Calculated properties

| crystal | case | theory | remark | result |
|---|---|---|---|---|
| clean W(110) | reaction MoO2Cl2 → MoO2Cl2* (between the inhibitors) at a full inhibitor layer of ethanol (bound by EtOH → C2H5O* + ½ H2; 6.7 per nm²), less one molecule per cell,, supercell area 1.48 nm², p_gas = 10 Pa | transition-state theory on optB88-vdW//r2SCAN+rVV10 | not checked against measurements; from a constrained structure, not a true saddle; other bonds change too; the adsorbed precursor is ionized, so this holds only at about one per cell; the inhibitors move aside, over an unknown barrier; the reference layer relaxed to a lower form; the top may be a constrained point on the way into the layer; with estimated vibrations | log10 of the site-normalized net reaction rate in s⁻¹ at 250 °C, with competing channels neglected 2.2; log10 of the site-normalized net reaction rate in s⁻¹ at 400 °C, with competing channels neglected 1.5; log10 of the site-normalized net reaction rate in s⁻¹ at 550 °C, with competing channels neglected 1.2 |
| clean TiN(100) surface | reaction Ru(EtCp)(NC4H4) → C11H12NRu* + H* (by C-H scission, on the surface's metal atoms; Ru(EtCp)(NC4H4) = (ethylcyclopentadienyl)(pyrrolyl)ruthenium) at a full inhibitor layer of butanethiol (bound by BuSH → C4H9S* + ½ H2; 5.6 per nm²), supercell area 1.78 nm², p_gas = 10 Pa | transition-state theory on r2SCAN+rVV10 | not checked against measurements; a structure isn't fully relaxed; from a constrained structure, not a true saddle; its electronic state is in doubt; the final products' energy is unknown; the inhibitors move aside, over an unknown barrier; the reference layer relaxed to a lower form; with estimated vibrations | log10 of the site-normalized net reaction rate in s⁻¹ at 150 °C, with competing channels neglected -70.0; log10 of the site-normalized net reaction rate in s⁻¹ at 250 °C, with competing channels neglected -56.8; log10 of the site-normalized net reaction rate in s⁻¹ at 350 °C, with competing channels neglected -47.8 |
| bare C54-TiSi2(001) | reaction [C4H7O]* + Hf(NMe2)4 → NMe2* + [C4H7O]Hf(NMe2)3* (Hf(NMe2)4 = tetrakis(dimethylamido)hafnium) at a full inhibitor layer of butanal (bound by butanal → C4H7O* + H*; 3.8 per nm²), 1.57 nm² cell, gas at 10 Pa | transition-state theory on rev-vdW-DF2//r2SCAN+rVV10 | not checked against measurements; from a constrained structure, not a true saddle; other bonds change too; the product can fall back, so it assumes a further step that takes 1 s; the slab has a lower form; with estimated vibrations | log10 of the site-normalized net reaction rate in s⁻¹ at 150 °C, with competing channels neglected -22.9; log10 of the site-normalized net reaction rate in s⁻¹ at 250 °C, with competing channels neglected -22.5; log10 of the site-normalized net reaction rate in s⁻¹ at 350 °C, with competing channels neglected -22.2 |
| native copper oxide modeled as Cu2O(100) with 5.6 bridging OH nm⁻² | reaction O-[C6H11]* + HfCl4 → O-HfCl3* + [C6H11]Cl at a full inhibitor layer of 3-hexyne (bound by hexyne + H* → C6H11*; 2.8 per nm²), supercell area 1.43 nm², p_gas = 10 Pa | transition-state theory on optB88-vdW//r2SCAN+rVV10 | not checked against measurements; a higher saddle may lie on the way; an unconfirmed saddle; other bonds change too; the separated products may be too high; with estimated vibrations | log10 of the site-normalized net reaction rate in s⁻¹ at 150 °C, with competing channels neglected -24.7; log10 of the site-normalized net reaction rate in s⁻¹ at 250 °C, with competing channels neglected -20.2; log10 of the site-normalized net reaction rate in s⁻¹ at 350 °C, with competing channels neglected -17.2 |
| a-MoO3 with 4.1 OH/nm² (Mo native oxide model) | reaction C4H10O3P* + H2 → BuPO3H2 + H* at a full inhibitor layer of butylphosphonic acid (bound by BuPO3H2 + OH* → PC4H10O3* + H2O; 3.4 per nm²), supercell area 1.46 nm², p_gas = 10 Pa | transition-state theory on HSE06-D3(BJ)//r2SCAN+rVV10 | r2SCAN+rVV10 missed its lab check on layers' densities and losses; an upper limit; from a constrained structure, not a true saddle; one patch of a glass that a learned potential made; the reference surface relaxed to a lower form; with estimated vibrations | log10 of the site-normalized net reaction rate in s⁻¹ at 150 °C, with competing channels neglected -11.9; log10 of the site-normalized net reaction rate in s⁻¹ at 250 °C, with competing channels neglected -8.6; log10 of the site-normalized net reaction rate in s⁻¹ at 350 °C, with competing channels neglected -6.6; log10 of the site-normalized net reaction rate in s⁻¹ at 450 °C, with competing channels neglected -5.1 |
| bare cubic TaN(100), distorted | reaction MoCl5 → MoCl4* + Cl* at a full inhibitor layer of (dimethylamino)trimethylsilane (bound by SiMe3(NMe2) → SiC5H14N* + ½ H2; 1.9 per nm²), less one molecule per cell,, supercell area 1.54 nm², p_gas = 10 Pa | transition-state theory on optB88-vdW//r2SCAN+rVV10 | not checked against measurements; its electronic state is in doubt; the ideal slab's distortion is peculiar to this cell; the product can fall back, so it assumes a further step that takes 1 s; with estimated vibrations | log10 of the site-normalized net reaction rate in s⁻¹ at 250 °C, with competing channels neglected 1.3; log10 of the site-normalized net reaction rate in s⁻¹ at 400 °C, with competing channels neglected 1.0; log10 of the site-normalized net reaction rate in s⁻¹ at 550 °C, with competing channels neglected 0.8 |
| w-CoO(0001) with a bridging OH density of 5.7 × 10¹⁴ cm⁻² (Co native oxide model) | reaction Mo(PhEt)2 → C16H19Mo* + H* (by C-H scission; Mo(PhEt)2 = bis(ethylbenzene)molybdenum), supercell area 1.40 nm², p_gas = 10 Pa | transition-state theory on HSE06-D3(BJ)//r2SCAN+rVV10 | r2SCAN+rVV10 missed its lab check on sticking probabilities; a lower path may exist; a spin crossing wasn't calculated; a structure isn't fully relaxed; the product can fall back, so it assumes a further step that takes 1 s; with estimated vibrations | log10 of the site-normalized net reaction rate in s⁻¹ at 150 °C, with competing channels neglected -27.9; log10 of the site-normalized net reaction rate in s⁻¹ at 250 °C, with competing channels neglected -25.2; log10 of the site-normalized net reaction rate in s⁻¹ at 350 °C, with competing channels neglected -23.4; log10 of the site-normalized net reaction rate in s⁻¹ at 450 °C, with competing channels neglected -22.1 |
| clean Ru(0001) | reaction [C4H7O]* + MoO2Cl2 → Cl* + [C4H7O]MoO2Cl* at a full inhibitor layer of butanal (bound by butanal → C4H7O* + ½ H2; 3.8 per nm²), supercell area 1.57 nm², p_gas = 10 Pa | transition-state theory on r2SCAN+rVV10 | not checked against measurements; from a constrained structure, not a true saddle; the product can fall back, so it assumes a further step that takes 1 s; with estimated vibrations | log10 of the site-normalized net reaction rate in s⁻¹ at 250 °C, with competing channels neglected 3.7; log10 of the site-normalized net reaction rate in s⁻¹ at 400 °C, with competing channels neglected 0.3; log10 of the site-normalized net reaction rate in s⁻¹ at 550 °C, with competing channels neglected -2.2 |
| clean Rh(111) | reaction Ru(EtCp)2 → C14H17Ru* + H* (by C-H scission; Ru(EtCp)2 = bis(ethylcyclopentadienyl)ruthenium) at a full inhibitor layer of (dimethylamino)trimethylsilane (bound by SiMe3(NMe2) → SiC5H14N* + ½ H2; 2.0 per nm²), supercell area 0.99 nm², p_gas = 10 Pa | transition-state theory on rev-vdW-DF2//r2SCAN+rVV10 | not checked against measurements; assumes that the H is carried off; crowded by its periodic images; its electronic state is in doubt; r2SCAN+rVV10's magnetism here may be an artefact; with estimated vibrations | log10 of the site-normalized net reaction rate in s⁻¹ at 150 °C, with competing channels neglected -1.3; log10 of the site-normalized net reaction rate in s⁻¹ at 250 °C, with competing channels neglected -1.3; log10 of the site-normalized net reaction rate in s⁻¹ at 350 °C, with competing channels neglected -1.3 |
| hydroxylated monoclinic ZrO2(-111), with 4.5 bridging OH per nm², carrying the product of Ru(C6H6)(chd) → Ru(C6H6)* + chd | reaction Ru(C6H6)* + H2 → Ru(H2)* + C6H6 (with the co-reactant's H-H bond parted), supercell area 1.33 nm², p_gas = 10 Pa | transition-state theory on optB88-vdW//r2SCAN+rVV10 | not checked against measurements; a lower path may exist; the adsorbed product is no minimum | log10 of the site-normalized net reaction rate in s⁻¹ at 150 °C, with competing channels neglected -10.7; log10 of the site-normalized net reaction rate in s⁻¹ at 250 °C, with competing channels neglected -7.4; log10 of the site-normalized net reaction rate in s⁻¹ at 350 °C, with competing channels neglected -5.3; log10 of the site-normalized net reaction rate in s⁻¹ at 450 °C, with competing channels neglected -3.7 |
| α-cristobalite SiO2(101) slab terminated with OCH3 at 4.9 groups/nm² | reaction MoOCl4 → MoOCl4* (with its Mo=O added across a bond of the surface's Si, which opens), supercell area 1.63 nm², p_gas = 10 Pa | transition-state theory on rev-vdW-DF2//r2SCAN+rVV10 | this method missed its lab check on sticking probabilities; the product can fall back, so it assumes a further step that takes 1 s; with estimated vibrations | log10 of the site-normalized net reaction rate in s⁻¹ at 150 °C, with competing channels neglected -31.3; log10 of the site-normalized net reaction rate in s⁻¹ at 250 °C, with competing channels neglected -26.0; log10 of the site-normalized net reaction rate in s⁻¹ at 350 °C, with competing channels neglected -24.0; log10 of the site-normalized net reaction rate in s⁻¹ at 450 °C, with competing channels neglected -22.7 |
| amorphous HfO2 surface with an OH density of 6.7 nm⁻² | reaction [C6H5N]H* + LaCp3 → [C6H5N]La(C5H5)2* + CpH (LaCp3 = tris(cyclopentadienyl)lanthanum) at a full inhibitor layer of aniline (bound by aniline + OH* → C6H6N* + H2O; 4.2 per nm²), less one molecule per cell,, supercell area 1.19 nm², p_gas = 10 Pa | transition-state theory on rev-vdW-DF2//r2SCAN+rVV10 | not checked against measurements; one patch of a glass that a learned potential made; with estimated vibrations | log10 of the site-normalized net reaction rate in s⁻¹ at 150 °C, with competing channels neglected -14.7; log10 of the site-normalized net reaction rate in s⁻¹ at 250 °C, with competing channels neglected -12.4; log10 of the site-normalized net reaction rate in s⁻¹ at 350 °C, with competing channels neglected -10.9 |
| (2×1)-reconstructed Si0.5Ge0.5(100) with each dimer atom capped by one H | reaction Ge-H* + B2H6 → Ge-B2H5* + H2, supercell area 1.22 nm², p_gas = 10 Pa | transition-state theory on HSE06-D3(BJ)//r2SCAN+rVV10 | r2SCAN+rVV10 missed its lab check on sticking probabilities; one random arrangement of the alloy; other bonds change too | log10 of the site-normalized net reaction rate in s⁻¹ at 150 °C, with competing channels neglected -9.8; log10 of the site-normalized net reaction rate in s⁻¹ at 250 °C, with competing channels neglected -7.6; log10 of the site-normalized net reaction rate in s⁻¹ at 350 °C, with competing channels neglected -6.0; log10 of the site-normalized net reaction rate in s⁻¹ at 450 °C, with competing channels neglected -4.8 |
| bare amorphous Al2O3 | reaction [C6H6N]* + Ru(tmm)(CO)3 → [C6H6N]Ru(tmm)(CO)2* + CO (Ru(tmm)(CO)3 = tricarbonyl(trimethylenemethane)ruthenium) at a full inhibitor layer of aniline (bound by aniline → C6H6N* + H*; 2.7 per nm²), less one molecule per cell,, 1.11 nm² cell, gas at 10 Pa | transition-state theory on optB88-vdW//r2SCAN+rVV10 | not checked against measurements; from a constrained structure, not a true saddle; one patch of a glass that a learned potential made; with estimated vibrations | log10 of the site-normalized net reaction rate in s⁻¹ at 150 °C, with competing channels neglected -17.6; log10 of the site-normalized net reaction rate in s⁻¹ at 250 °C, with competing channels neglected -14.0; log10 of the site-normalized net reaction rate in s⁻¹ at 350 °C, with competing channels neglected -11.7 |
| clean TiC(100) surface | reaction [C4H9S]* + Hf(NMe2)4 → NMe2* + [C4H9S]Hf(NMe2)3 (Hf(NMe2)4 = tetrakis(dimethylamido)hafnium) at a full inhibitor layer of butanethiol (bound by BuSH → C4H9S* + H*; 2.5 per nm²), less one molecule per cell,, supercell area 1.21 nm², p_gas = 10 Pa | transition-state theory on optB88-vdW//r2SCAN+rVV10 | not checked against measurements; crowded by its periodic images; from a constrained structure, not a true saddle; the separated products may be too high; with estimated vibrations | log10 of the site-normalized net reaction rate in s⁻¹ at 150 °C, with competing channels neglected -13.5; log10 of the site-normalized net reaction rate in s⁻¹ at 250 °C, with competing channels neglected -7.0; log10 of the site-normalized net reaction rate in s⁻¹ at 350 °C, with competing channels neglected -4.2 |
| β-Si3N4(0001) with 6.0 OH and 6.0 NH per nm², carrying the product of Mo(cht)(CO)3 → Mo(cht)(CO)2* + CO | reaction Mo(cht)(CO)2* + H2 → Mo(cht)(CO)(H2)* + CO, supercell area 1.50 nm², p_gas = 10 Pa | transition-state theory on rev-vdW-DF2//r2SCAN+rVV10 | not checked against measurements; a lower path may exist; the precursor's own reaction is doubtful; the slab has a lower form | log10 of the site-normalized net reaction rate in s⁻¹ at 150 °C, with competing channels neglected -16.5; log10 of the site-normalized net reaction rate in s⁻¹ at 250 °C, with competing channels neglected -12.8; log10 of the site-normalized net reaction rate in s⁻¹ at 350 °C, with competing channels neglected -10.3; log10 of the site-normalized net reaction rate in s⁻¹ at 450 °C, with competing channels neglected -8.4 |
| (2×1)-O/Mo(110) with 1/2 ML of O at 3-fold sites | reaction Ru(tmm)(CO)3 → Ru(CO)3* + tmm* (Ru(tmm)(CO)3 = tricarbonyl(trimethylenemethane)ruthenium), supercell area 1.12 nm², p_gas = 10 Pa | transition-state theory on optB88-vdW//r2SCAN+rVV10 | r2SCAN+rVV10 missed its lab check on sticking probabilities; a lower, reacted state exists; crowded by its periodic images; the product can fall back, so it assumes a further step that takes 1 s; with estimated vibrations | log10 of the site-normalized net reaction rate in s⁻¹ at 150 °C, with competing channels neglected -5.9; log10 of the site-normalized net reaction rate in s⁻¹ at 250 °C, with competing channels neglected -7.7; log10 of the site-normalized net reaction rate in s⁻¹ at 350 °C, with competing channels neglected -8.9; log10 of the site-normalized net reaction rate in s⁻¹ at 450 °C, with competing channels neglected -9.8 |
| bare Co(0001) | reaction MoCl5 → MoCl4* + Cl* at a full inhibitor layer of butanal (bound by butanal → C4H7O* + ½ H2; 6.1 per nm²), less one molecule per cell,, 1.47 nm² cell, gas at 10 Pa | transition-state theory on optB88-vdW//r2SCAN+rVV10 | not checked against measurements; a higher saddle may lie on the way; its electronic state is in doubt; no saddle was found; the adsorbed precursor is ionized, so this holds only at about one per cell; the inhibitors move aside, over an unknown barrier; the product can fall back, so it assumes a further step that takes 1 s; the products lie above the transition state; the rate leaves out the wait in a deeper state, so may be far too fast; the reference layer relaxed to a lower form; with estimated vibrations | log10 of the site-normalized net reaction rate in s⁻¹ at 250 °C, with competing channels neglected -3.2; log10 of the site-normalized net reaction rate in s⁻¹ at 400 °C, with competing channels neglected -5.6; log10 of the site-normalized net reaction rate in s⁻¹ at 550 °C, with competing channels neglected -7.1 |
| clean Cu(111) | reaction [C4H9S]* + Ru(chd)(CO)3 → [C4H9S]Ru(chd)(CO)2* + CO (Ru(chd)(CO)3 = tricarbonyl(1,3-cyclohexadiene)ruthenium) at a full inhibitor layer of butanethiol (bound by BuSH → C4H9S* + ½ H2; 6.1 per nm²), supercell area 1.48 nm², p_gas = 10 Pa | transition-state theory on r2SCAN+rVV10 | not checked against measurements; from a constrained structure, not a true saddle; the final products' energy is unknown; with estimated vibrations | log10 of the site-normalized net reaction rate in s⁻¹ at 150 °C, with competing channels neglected -86.0; log10 of the site-normalized net reaction rate in s⁻¹ at 250 °C, with competing channels neglected -69.9; log10 of the site-normalized net reaction rate in s⁻¹ at 350 °C, with competing channels neglected -58.9 |
| AlN(0001), with NH2 on three in four of the top Al atoms and NH3 on the rest, carrying the product of Ru(chd)(CO)3 → Ru(chd)(CO)2* + CO | reaction Ru(chd)(CO)2* + H2 → RuH(CO)2(chd·H)*, supercell area 1.00 nm², p_gas = 10 Pa | transition-state theory on rev-vdW-DF2//r2SCAN+rVV10 | not checked against measurements; the polar slab has an unscreened field; the product can fall back, so it assumes a further step that takes 1 s; the surface rearranged as it relaxed | log10 of the site-normalized net reaction rate in s⁻¹ at 150 °C, with competing channels neglected -4.4; log10 of the site-normalized net reaction rate in s⁻¹ at 250 °C, with competing channels neglected -5.6; log10 of the site-normalized net reaction rate in s⁻¹ at 350 °C, with competing channels neglected -6.5; log10 of the site-normalized net reaction rate in s⁻¹ at 450 °C, with competing channels neglected -7.1 |
| amorphous Ta2O5 surface with an OH density of 4.7 nm⁻² | reaction MoCl5 → MoCl4* + Cl* at a full inhibitor layer of acetylacetone (enol) (bound by Hacac + OH* → C5H7O2* + H2O; 3.1 per nm²), supercell area 1.27 nm², p_gas = 10 Pa | transition-state theory on HSE06-D3(BJ)//r2SCAN+rVV10 | not checked against measurements; a product has no bond to the surface, and might desorb; a surface atom is drawn up, over an unknown barrier; from a constrained structure, not a true saddle; one patch of a glass that a learned potential made; other bonds change too; the product can fall back, so it assumes a further step that takes 1 s; the slab has a lower form; with estimated vibrations | log10 of the site-normalized net reaction rate in s⁻¹ at 550 °C, with competing channels neglected 2.5 |
| bare Ir(111) | reaction Hf(NMe2)4 → C8H23HfN4* + H* (by C-H scission; Hf(NMe2)4 = tetrakis(dimethylamido)hafnium) at a full inhibitor layer of aniline (bound by aniline → aniline*; 1.3 per nm²), less one molecule per cell,, 1.59 nm² cell, gas at 10 Pa | transition-state theory on rev-vdW-DF2//r2SCAN+rVV10 | not checked against measurements; assumes that the H is carried off; with estimated vibrations | log10 of the site-normalized net reaction rate in s⁻¹ at 150 °C, with competing channels neglected 4.1; log10 of the site-normalized net reaction rate in s⁻¹ at 250 °C, with competing channels neglected 4.1; log10 of the site-normalized net reaction rate in s⁻¹ at 350 °C, with competing channels neglected 4.0 |
| H-terminated Si(100)-(2×1), one H per surface dimer atom | reaction Si-H* + SnCl4 → Si-SnCl3* + HCl, supercell area 1.18 nm², p_gas = 10 Pa | transition-state theory on rev-vdW-DF2//r2SCAN+rVV10 | this method missed its lab check on sticking probabilities; an approximate top, which may be no true saddle | log10 of the site-normalized net reaction rate in s⁻¹ at 150 °C, with competing channels neglected -8.2; log10 of the site-normalized net reaction rate in s⁻¹ at 250 °C, with competing channels neglected -6.5; log10 of the site-normalized net reaction rate in s⁻¹ at 350 °C, with competing channels neglected -5.4; log10 of the site-normalized net reaction rate in s⁻¹ at 450 °C, with competing channels neglected -4.5 |
| bare NiAl(110) | reaction Hf(NMe2)4 → Hf(NMe2)3* + NMe2* (Hf(NMe2)4 = tetrakis(dimethylamido)hafnium) at a full inhibitor layer of butanethiol (bound by BuSH → C4H9S* + ½ H2; 6.5 per nm²), 0.92 nm² cell, gas at 10 Pa | transition-state theory on optB88-vdW//r2SCAN+rVV10 | not checked against measurements; a product has no bond to the surface, and might desorb; a surface atom is drawn up, over an unknown barrier; an inhibitor lifts off the surface, over an unknown barrier; an unconfirmed saddle; crowded by its periodic images; includes a rearrangement of the surface; the product can fall back, so it assumes a further step that takes 1 s; with estimated vibrations | log10 of the site-normalized net reaction rate in s⁻¹ at 150 °C, with competing channels neglected -27.1; log10 of the site-normalized net reaction rate in s⁻¹ at 250 °C, with competing channels neglected -25.7; log10 of the site-normalized net reaction rate in s⁻¹ at 350 °C, with competing channels neglected -24.7 |
| disordered RuO2 layer on Ru(0001), with 3.8 OH per nm² (a model of ruthenium's native oxide) | reaction C5H7O2* + H2O → Hacac + OH* at a full inhibitor layer of acetylacetone (enol) (bound by Hacac + OH* → C5H7O2* + H2O; 2.5 per nm²), 1.57 nm² cell, gas at 10 Pa | transition-state theory on rev-vdW-DF2//r2SCAN+rVV10 | r2SCAN+rVV10 missed its lab check on layers' densities and losses; a higher saddle may lie on the way; a structure isn't fully relaxed; an unconfirmed saddle; its electronic state is in doubt; one patch of a glass that a learned potential made; the loss may only thin the layer; the saddle covers only an earlier part of the step | log10 of the site-normalized net reaction rate in s⁻¹ at 150 °C, with competing channels neglected -1.7; log10 of the site-normalized net reaction rate in s⁻¹ at 250 °C, with competing channels neglected -1.2; log10 of the site-normalized net reaction rate in s⁻¹ at 350 °C, with competing channels neglected -0.8; log10 of the site-normalized net reaction rate in s⁻¹ at 450 °C, with competing channels neglected -0.5 |